otherwise H-covered 3C-SiC(001)-2×1, reaction SiCl2(g) + CH3* → CH2(SiHCl2)* (insertion in a surface bond) at a surface Si atom, a neighbouring Si bears H, 1.52 nm² cell by r2SCAN+rVV10 → length of the new Si-C bond in the product 1.84 Å, length of the new Si-H bond in the product 1.48 Å